Calculated properties

We ran ωB97M-V/SMD//B3LYP-D4 on the Si-Si bond-breaking attack of HF₂⁻(aq) on the Si(OH)₃-SiH₃ cluster model of silicon (explicit solvation by 6 further H2O, 1 mol dm⁻³ etchant, by an associative mechanism) (remark: this method missed its lab check) and found that its electronic energy of the intermediate relative to the separated reactants (adduct) is -28.6 kJ/mol.